We ran r²SCAN+rVV10 on the reaction Ti-O + HCl → Ti-Cl + H-O of one molecule with one Ti-O bond in TiO2 in the amorphous state (scission of a representative 2.02 Å bond, with 6 O around the attacked titanium and 3 Ti around the leaving oxygen, whose other bonds lie 101° and 138° from it) (remark: this method missed its lab check on reaction energies; a learned potential made the glass; other bonds change too; the search is unsure in glasses with a metal; the molecule splits at another bond first; the attacked bond doesn't fully break) and found that its Δ_rE relative to the infinitely separated molecule and glass, negative if exoergic is 1.05 eV.
We ran PBE0-D3(BJ) on r²SCAN+rVV10 geometries on the reaction Sn-O + NH3 → Sn-NH2 + H-O of one molecule with one Sn-O bond in SnO2 in the amorphous state (at one Sn–O–Sn linkage of 141°, 2.04 Å breaking bond selected for a low-energy final state, target Sn bonded to 6 O, leaving O to 2 Sn) (remark: the same calculation in r2SCAN+rVV10 missed its lab check on reaction energies; a learned potential made the glass; other bonds change too; the search is unsure in glasses with a metal) and found that its Δ_rE relative to the infinitely separated molecule and glass, negative if exoergic is -1.02 eV.